Formula & Space group & System & Theory & Result \\
\hline
Sn$_2$Ba & P$\bar{3}$m1, trigonal & (0001) surface & DFT (r2SCAN) & surface energy 0.67 J/m2 \\
HfTh$_2$O$_6$ & P2$_1$/c, monoclinic & - & hybrid DFT (HSE06) & calculated band gap 6.12 eV \\
CoNbF6 & P-1 & - & r²SCAN+U & density 4.34 g/cm³; energy above competing phases 62 meV/atom \\
Ru$_2$Ti$_2$Si & R3m, rhombohedral & - & DFT (r2SCAN) & density 7.80 g/cm³; energy above competing phases 105 meV/atom; cohesive energy 6.12 eV/atom; states at Fermi level 0.30 per eV per atom \\